Simulation summary

Crystal, Symmetry, System, experimental value, Functional, Remark, Result
Cd2Zn, Fm-3m, (311) surface, -, r2SCAN meta-GGA, -, surface energy γ 0.68 J/m^2
Sc4SeS4, C2/m, -, -, r2SCAN meta-GGA, -, B0 73 GPa
Sr2NiTeO6, I4/m, -, "Sr2NiTeO6 (monoclinic distorted perovskite, C2/m): density 6.15 g/cm³ (X-ray density, X-ray diffraction)", r2SCAN+U, -, crystallographic density Dx 6.12 g/cm^3; energy relative to competing phases -28 meV atom⁻¹
spinel Sn3N4, Fd-3m, -, "band gap 1.6 eV (γ, spinel, direct, approximate)", r2SCANh, -, calculated electronic band gap 1.69 eV
MgHgSe2, Pmn21, -, -, r2SCAN+rVV10, -, lowest optical phonon frequency at Γ 18 cm-1; highest phonon frequency at Γ with the non-analytical term correction 315 cm-1
Ag2TeO3, P2_1/c, "gap: own, wavelength: 365, pitch: 164, height: 292", -, "r2SCAN, with independent particles", -, thin-film refractive index (n) at λ = 365 nm 2.88; film k at 365 nm 0.86
PdCd6, Cmcm, temperature: 300, -, "self-consistent phonons (a learned potential corrected by r2SCAN, on DFT's structure as the potential relaxed it when warm)", -, "lowest static phonon frequency in the supercell at 300 K (SCPH, r2SCAN-corrected potential) 10 cm-1; static frequency of the softest cell-doubling mode at 300 K (SCPH, r2SCAN-corrected potential) 10 cm-1; static frequency of the lowest-lying zone-centre optic mode at 300 K by SCPH with an interatomic potential corrected to the r2SCAN level 28 cm-1; σ^A (300 K, SCPH, r²SCAN-corrected MLIP, incl. zero-point motion) 0.35; equilibrium volume at 300 K (SCPH, r2SCAN-corrected MLIP) 20.95 Å3/atom; vibrational contribution to the free energy at 300 K by SCPH with an interatomic potential corrected to the r2SCAN level -72.7 meV atom⁻¹"
Cu2ZnSiTe3S, Cm, temperature: 300, -, Boltzmann equation in r2SCAN, -, average lattice thermal conductivity at 300 K from the Boltzmann transport equation with r2SCAN 6.00 W/(m K); 300 K lattice thermal conductivity (LTC) in the lowest-κ direction from r2SCAN Boltzmann transport calculations 5.52 W/(m K); ratio of maximum to minimum directional lattice thermal conductivity at 300 K from the Boltzmann transport equation with the r2SCAN functional 1.16; r2SCAN average phonon linewidth-to-frequency ratio at 300 K 1.7 %; proportion of the phonon thermal conductivity due to interband tunnelling at 300 K in r2SCAN 1.18 %
AgCu2SbSe4, I-42m, (102) surface, -, r2SCAN meta-GGA, -, surface energy γ 0.30 J/m^2
LiNb2O5, P-1, without spin polarization, -, HSE06 hybrid DFT, -, calculated electronic band gap 0.55 eV
LiIn4AlSe8, P-42m, -, -, r2SCAN+rVV10, -, crystallographic density Dx 4.88 g/cm^3; energy relative to competing phases 15 meV atom⁻¹; cohesive energy Ec 3.51 eV per atom
MgCd2S3, Cmc2_1, -, -, r2SCANh, -, total (electronic + ionic) dielectric constant 7.7
ZnBiSb, P1, -, -, "r2SCAN, with independent particles", -, film k at 193 nm 2.04; thin-film refractive index (n) at λ = 193 nm 0.72
Li2InAlSe4, I-4, -, -, phonons at Γ and the response to a field (r2SCAN+rVV10), -, static dielectric constant used in AMSET 7.6; effective polar optical phonon energy 34 meV
Ca2CdP2, Cmc2_1, -, -, "PBEsol, with HSE06's band energies", not converged, electron mobility along the highest-mobility axis (full matrix elements) 210 cm2/V·s; momentum scattering time of holes 26 fs; product of the hole mobility and the 3/2 power of the relative DOS effective mass 43 cm2/V·s; ambipolar mobility μa 94 cm2/V·s
Sr2Ir2Ge, C2/c, -, -, "r2SCAN, with independent particles", -, "film k at 193 nm 1.57; thin-film refractive index (n) at λ = 193 nm 1.54; layer thickness d (OD = 3, λ = 193 nm) 69 nm"
LaGaSe2, Pm, (11-1) surface, -, r2SCAN+rVV10, -, surface energy γ 0.72 J/m^2
Nb3Al2, P4/mbm, -, -, anisotropic Eliashberg theory in r2SCAN, -, "Tc (anisotropic Eliashberg, r2SCAN, any SOC correction included) 0.0 K"
NbMo3, Fm-3m, -, -, r2SCAN meta-GGA, -, B0 249 GPa
In2Mo3O12, Pbcn, "gap: HSE06, wavelength: 589, thickness: 500", -, "an independent-particle absorption spectrum (r2SCAN, shifted to HSE06's gap)", -, calculated absorption onset relative to the band gap 0.07 eV; n at 589 nm 1.83; birefringence Δn at 589 nm 0.007
TaV3, Fm-3m, start: r²SCAN, -, G₀W₀@r2SCAN, -, hot-electron lifetime at 2 eV (G0W0) 6.3 fs; inelastic mean free path (IMFP) of 2 eV electrons from G₀W₀ 2.2 nm; hot-hole lifetime at 2 eV (G0W0) 2.6 fs; G0W0 hole inelastic mean free path at 2 eV 0.8 nm; inelastic mean free path (IMFP) of 5 eV electrons from G₀W₀ 0.5 nm
Ga2GeTe, I-42d, (102) surface, -, r2SCAN meta-GGA, -, surface energy γ 0.63 J/m^2
GaMo4S8, F-43m, -, -, r2SCAN meta-GGA, -, crystallographic density Dx 5.03 g/cm^3; energy relative to competing phases -10 meV atom⁻¹; cohesive energy Ec 4.69 eV per atom
Zr5AlSn2, I4/mcm, (211) surface, -, r2SCAN meta-GGA, -, surface energy γ 1.72 J/m^2
CuHg2GaS4, I-4, -, -, r2SCAN meta-GGA, -, V/N 22.0 Å3/atom
AgRuO4, I4_1/a, -, -, r2SCAN meta-GGA, -, crystallographic density Dx 5.85 g/cm^3; energy relative to competing phases 15 meV atom⁻¹; cohesive energy Ec 4.08 eV per atom; density of states at the Fermi level 0.41 per eV per atom
W5Si3N, P6_3/mcm, start: r²SCAN, -, G₀W₀@r2SCAN, -, hot-electron lifetime at 2 eV (G0W0) 5.7 fs; inelastic mean free path (IMFP) of 2 eV electrons from G₀W₀ 1.6 nm; hot-hole lifetime at 2 eV (G0W0) 6.2 fs; G0W0 hole inelastic mean free path at 2 eV 2.1 nm; inelastic mean free path (IMFP) of 5 eV electrons from G₀W₀ 0.6 nm
TiVTc2, Fm-3m, (110) surface, -, r2SCAN meta-GGA, -, vacuum work function 4.55 eV
Ti2Ge3Si, C222_1, -, -, linear response in r2SCAN, -, r2SCAN electron-phonon coupling constant λ including any spin-orbit correction 0.30
YZr3N4, R-3m, -, -, r2SCAN meta-GGA, -, enthalpy of formation -1.95 eV per atom
scheelite-type ZrGeO4, -, -, -, r2SCAN meta-GGA, -, enthalpy of formation -2.80 eV per atom
SrAlSiN3, Cc, "temperature: 600, bands: hse06, carriers: holes, doping: 19", -, phonons at Γ and the response to a field (r2SCAN), -, static dielectric constant used in AMSET 11.9; effective polar optical phonon energy 64 meV